First-principles data

hybrid DFT (HSE06) run on SnGe2Si5 (R3m) finished: calculated minimum direct energy gap = 0.897 eV
DFT-PBEsol run on RbCs2I3 (P-3m1), in the unit cell of Cs2RbBr3 finished: calculated minimum direct energy gap = 4.114 eV
sX-LDA run on Ba2SrCaS4 (P2/m), +2.25% uniaxial strain along [100], other dimensions held finished: calculated minimum direct energy gap = 2.612 eV, E_strained − E_unstrained = 3.548 meV/atom, longitudinal stress in uniaxial tension (+) or compression (−) = 1.887 GPa
hybrid DFT (HSE06) run on Mg2Zn2S3Se (P3m1), +2% uniaxial strain along [11-20] finished: calculated minimum direct energy gap = 2.867 eV, E_strained − E_unstrained = 1.842 meV/atom, longitudinal stress in uniaxial tension (+) or compression (−) = 1.323 GPa
PBE0@PBE run on TaCs3O8 (I-42m) finished: calculated minimum direct energy gap = 6.500 eV
evGW0@r2SCAN run on ordered Si0.5Ge0.5 (Imm2), ε_biax = -2.4% in the (001) plane finished: calculated minimum direct energy gap = 1.008 eV
hybrid DFT (HSE06) run on diantimony pentoxide (Sb2O5) (Fdd2), ε_biax = +1% in the (001) plane finished: calculated minimum direct energy gap = 2.706 eV
evGW0@r2SCAN run on Cu2CdSiSTe2Se (Cm) finished: calculated minimum direct energy gap = 0.999 eV